Simulation summary

NH₃* on dmpd-precovered Ru(101̄5) (1.2 dmpd/nm²) (1.69 nm² cell, dmpd: 2,4-dimethylpentadienyl) was studied in rev-vdW-DF2, where its shortest N-Ru distance (adsorbate N, surface Ru) equals 2.19 angstrom and its maximum N-H bond length within the adsorbate equals 1.03 angstrom.